[r2SCAN+rVV10] SnF4(001), top Sn atom (originally bonded to 6 F) carrying 3 NMe2 (the surface has 3 F fewer), 1.65 nm² cell (remark: a state may be metastable): net Bader charge on the Sn atom = 2.38 e, Q_Bader(ligands, total) = -0.92 e, Δz of the Sn atom (positive outward) = 1.43 Å, d_min(Sn–surface) = 2.02 Å, no. of Sn-surface bonds left = 3